Compound, Space group, Theory, Result
C8H18N3OP, "P-1, no. 2", r2SCAN+rVV10, density of states effective mass for electrons 2.4 m0; conduction band effective density of states Nc at 300 K 9.3e+19 cm^-3; energy of the next conduction band above the lowest one 0.35 eV; hole effective mass mh* 17 m0; mdh* 11 m0; hole effective density of states (Nv) at 300 K 9.1e+20 cm^-3
TlPb2TaO6, C2/m, r2SCAN, density of states effective mass for electrons 0.34 m0; conduction band effective density of states Nc at 300 K 5.1e+18 cm^-3; energy of the next conduction band above the lowest one 1.34 eV; hole effective mass mh* 1.3 m0; mdh* 2.5 m0; hole effective density of states (Nv) at 300 K 9.9e+19 cm^-3
NaLiTa2S4, "P-3m1, no. 164", r2SCAN, density of states effective mass for electrons 1.9 m0; conduction band effective density of states Nc at 300 K 6.6e+19 cm^-3; energy of the next conduction band above the lowest one 0.63 eV; hole effective mass mh* 0.59 m0; mdh* 0.59 m0; hole effective density of states (Nv) at 300 K 1.1e+19 cm^-3
FeGe2O4, "P4_122, no. 91", r2SCAN+U, density of states effective mass for electrons 0.50 m0; conduction band effective density of states Nc at 300 K 8.8e+18 cm^-3; separation between the lowest conduction band and the next one of the same spin 0.59 eV; energy separation to the opposite-spin conduction band minimum 0.22 eV; hole effective mass mh* 1.5 m0; mdh* 1.8 m0
Na2FeSnF6, "P1, no. 1", r2SCAN+U, density of states effective mass for electrons 0.54 m0; conduction band effective density of states Nc at 300 K 9.9e+18 cm^-3; separation between the lowest conduction band and the next one of the same spin 2.19 eV; energy separation to the opposite-spin conduction band minimum 0.14 eV; hole effective mass mh* 28 m0; mdh* 14 m0
CsNaLiH3, "Cmcm, no. 63", r2SCAN, density of states effective mass for electrons 1.2 m0; conduction band effective density of states Nc at 300 K 3.5e+19 cm^-3; energy of the next conduction band above the lowest one 0.00 eV; hole effective mass mh* 0.88 m0; mdh* 1.1 m0; hole effective density of states (Nv) at 300 K 3e+19 cm^-3
Tl2PuF6, "P4_2/mnm, no. 136", r2SCAN, density of states effective mass for electrons 30 m0; conduction band effective density of states Nc at 300 K 4.1e+21 cm^-3; separation between the lowest conduction band and the next one of the same spin 0.00 eV; energy separation to the opposite-spin conduction band minimum 0.95 eV; hole effective mass mh* 25 m0; mdh* 19 m0
Co(OH)F, R3m, r2SCAN+U+rVV10, density of states effective mass for electrons 0.73 m0; conduction band effective density of states Nc at 300 K 1.6e+19 cm^-3; separation between the lowest conduction band and the next one of the same spin 0.56 eV; hole effective mass mh* 5.1 m0; mdh* 14 m0; hole effective density of states (Nv) at 300 K 1.4e+21 cm^-3